Mo4NbW (space group Cmm2), (100) facet, 7.9 Å thin film
functional: r2SCAN+SOC
work function φ: 3.94 eV

C14 Be2Re, (10-10) facet, 7.5 Å thin film
functional: PBEsol+SOC
work function φ: 4.67 eV

Ta2MoCo9 (space group P-3m1), (0001) surface, 18.6 Å film
functional: DFT-HSE06
work function φ: 5.04 eV

Al6Sc2Zr (space group P6/mmm), (10-10) facet, 6.6 Å thin film
functional: r2SCAN+rVV10
work function φ: 4.32 eV

Hf5SnSb2 (space group I4/mcm), (101) surface, 10.0 Å film
functional: DFT-PBEsol
work function φ: 3.97 eV

Ba5Ca (space group P4/mmm), (110) facet, 10.3 Å thin film
functional: DFT-HSE06
work function φ: 2.41 eV

GeNi (space group P4/nmm), (001) facet, 9.6 Å thin film
functional: r2SCAN+rVV10
remark: doubtful: the k-mesh, or the interpolation on it, may be too coarse
work function φ: 4.77 eV

BaNiGe (space group P4/nmm), (101) surface, 11.3 Å film
functional: DFT (LDA)
work function φ: 2.65 eV